Task: estimate the spin-polarised G0W0 from r2SCAN+U result for trirutile Ta<sub>2</sub>VO<sub>6</sub> (start: r²SCAN+U).
Answer: energy separation from the CBM up to the lowest empty d state in one-shot GW on r2SCAN+U 0.00 eV